Task: estimate the SCAN result for orthorhombic Ba₄Sb₂O (Pcca).
Answer: volumetric mass density 4.97 g/cm³

Q: What does DFT-r2SCAN give for T2-MgAl₂C₂ (P3̄m1)?
A: The volumetric mass density is 2.99 g/cm³, the energy relative to the most stable decomposition products is -38 meV per atom and the energy of cohesion is 5.02 eV/atom.

Task: estimate the rev-vdW-DF2 result for rhombohedral Tl₂SrO₂ (R3̄m).
Answer: volumetric mass density 8.34 g/cm³ and energy relative to the most stable decomposition products -41 meV per atom

Q: What does r2SCAN+rVV10 give for AgGaTeSe (I212121)?
A: The volumetric mass density is 5.85 g/cm³, the energy relative to the most stable decomposition products is 14 meV per atom and the energy of cohesion is 3.23 eV/atom.

Q: What does DFT-r2SCAN give for orthorhombic La₂Tl₅Sn₃ (Cmmm)?
A: The volumetric mass density is 9.57 g/cm³, the energy relative to the most stable decomposition products is 38 meV per atom, the energy of cohesion is 3.19 eV/atom and the total DOS at the Fermi energy is 0.54 per eV per atom.

Task: estimate the DFT-r2SCAN result for tetragonal Pr₂Y₃Pt₃ (P4̄2₁c).
Answer: volumetric mass density 9.17 g/cm³, energy relative to the most stable decomposition products 51 meV per atom and total DOS at the Fermi energy 1.04 per eV per atom

Task: estimate the DFT-r2SCAN result for tetragonal AgNiVO₄ (P4₁22).
Answer: volumetric mass density 5.90 g/cm³, energy relative to the most stable decomposition products 62 meV per atom and energy of cohesion 5.00 eV/atom

Q: What does r2SCAN+rVV10 give for hexagonal KNbTe₂ (P6₃/mmc)?
A: The volumetric mass density is 5.77 g/cm³ and the energy of cohesion is 3.97 eV/atom.

Task: estimate the r2SCAN+rVV10 result for orthorhombic ordered MgTe₀.₂₅Se₀.₇₅ (Pmn2₁).
Answer: volumetric mass density 3.46 g/cm³, energy relative to the most stable decomposition products 30 meV per atom and energy of cohesion 3.57 eV/atom

Task: estimate the DFT-r2SCAN result for CdSiAs2 (Pna21).
Answer: volumetric mass density 5.03 g/cm³, energy relative to the most stable decomposition products -45 meV per atom and energy of cohesion 3.06 eV/atom
When CdSiAs2 (chalcopyrite, I-42d) is measured, the density is 5.12 g/cm³ (X-ray density, X-ray diffraction).

Task: estimate the r2SCAN+rVV10 result for orthorhombic Cs₅RbPtTe₂ (Pnma).
Answer: volumetric mass density 4.88 g/cm³, energy relative to the most stable decomposition products 19 meV per atom and energy of cohesion 2.62 eV/atom

Q: What does DFT-r2SCAN give for tetragonal TlAgMgCdSe₄ (P4̄2c)?
A: The volumetric mass density is 5.60 g/cm³, the energy relative to the most stable decomposition products is 17 meV per atom and the energy of cohesion is 2.90 eV/atom.